Computed values

crystal, case, functional, ∫(ρ↑ − ρ↓) dV over the atom's Voronoi cell [electrons]
hafnon (hafnium orthosilicate), "Si-site Al paired with a vacancy on the O sublattice, charge 0, spin 1/2, about Cs symmetry, nucleus: Si with 4 O at 1.63 to 1.65 Å, 5.46 Å from the atom with the most spin", r2SCAN on HSE06 geometries, 0.004